When intermetallic MnV4W (No. 216) is calculated with r²SCAN, the electronic density of states near the Fermi level (within about 0.2 eV) is 0.720 states/eV per atom, the spin polarisation near the Fermi level is 69.77 % and the max. atomic spin moment ms is 3.552 μ_B.
We ran MS2 on VMo (Cmm2) (on the lattice of NbMo) and found that its electronic density of states near the Fermi level (within about 0.2 eV) is 1.149 states/eV per atom.
We ran LDA on Sn3Si6C (No. 44) (1 GPa) and found that its electronic density of states near the Fermi level (within about 0.2 eV) is 0.129 states/eV per atom.
When intermetallic AgInSn (No. 107) is calculated with HSE (remark: doubtful), the electronic density of states near the Fermi level (within about 0.2 eV) is 0.470 states/eV per atom and the average Fermi velocity is 9.508 10⁵ m/s.